## C6H10Cl4N4Pt (P-1, triclinic), at 2 GPa
rVV10 results
electron effective mass: 2.49 mₑ

## B6NP5 (Pmm2, orthorhombic), biaxial ε∥ = -3%, (001) plane
PET-MAD-S 1.6 (machine-learned potential) results
total energy per atom referenced to zero strain: 25.77 meV/atom
⟨σ∥⟩ (tension positive): -13.43 GPa

## Sn2Si4GeC (Pm, monoclinic), +1.12% [001]/[010] shear strain
DFT-HSE06 results
D(E) averaged from about 0.2 eV below to about 0.2 eV above EF: 0.035 states/eV per atom

## BaNiCu2 (R3m)
DFT-r2SCAN results
a: 4.201 Å
c: 16.12 Å
volumetric mass density: 6.533 g/cm³
average nearest-neighbor distance: 2.561 Å
d_min(Ba–first shell): 2.930 Å
longest Ba–neighbour distance in the first coordination sphere: 2.966 Å